Si4GeSn3 (space group P2) | GFN1-xTB (tight binding) | shear modulus (Hill average) 22.39 GPa | Young's modulus (Hill average) 60.62 GPa | Poisson's ratio (Hill average) 0.354 | Vickers hardness (empirical estimate) 3.381 GPa | longitudinal speed of sound in a polycrystal 4.673 km/s | transverse speed of sound in a polycrystal 2.223 km/s
Co4NiRh (space group P3m1) | PET-OMat-S (machine-learned potential) | shear modulus (Hill average) 103.1 GPa | Young's modulus (Hill average) 259.9 GPa | elastic constant C11 352.2 GPa | elastic constant C12 112.8 GPa | elastic constant C13 83.03 GPa | elastic constant C33 366.8 GPa
Sn3STe2 (space group I4/mmm) | MACE-MPA-0 (machine-learned potential) | shear modulus (Hill average) 19.80 GPa | Young's modulus (Hill average) 51.20 GPa | elastic constant C11 67.63 GPa | elastic constant C12 42.39 GPa | elastic constant C13 14.35 GPa | elastic constant C33 93.48 GPa
AlHfPdZr (space group F-43m) | PET-OMat-S (machine-learned potential) | shear modulus (Hill average) 3.18 GPa | Young's modulus (Hill average) 9.46 GPa | elastic constant C11 112.0 GPa | elastic constant C12 107.9 GPa | elastic constant C44 4.31 GPa | Poisson's ratio (Hill average) 0.486
Fe2Co3Ni3 (space group P4mm) | EAM (force field) | shear modulus (Hill average) 60.31 GPa | Young's modulus (Hill average) 160.7 GPa | elastic constant C11 193.3 GPa | elastic constant C12 143.4 GPa | elastic constant C13 143.0 GPa | elastic constant C33 192.6 GPa
zinc-blende Sn0.5Ge0.5 | optB88-vdW | shear modulus (Hill average) 27.16 GPa | Young's modulus (Hill average) 67.94 GPa | elastic constant C11 70.94 GPa | elastic constant C12 32.67 GPa | elastic constant C44 34.35 GPa
GaIn2P3 (space group P3m1) | DFT (PBEsol) | shear modulus (Hill average) 36.57 GPa | Young's modulus (Hill average) 93.56 GPa | elastic constant C11 124.0 GPa | elastic constant C12 44.89 GPa | elastic constant C13 39.35 GPa
C4TaV3 (space group Pm-3m) | MACE-MPA-0 (machine-learned potential) | shear modulus (Hill average) 183.7 GPa | Young's modulus (Hill average) 463.4 GPa | elastic constant C11 674.6 GPa | elastic constant C12 148.4 GPa | elastic constant C44 143.9 GPa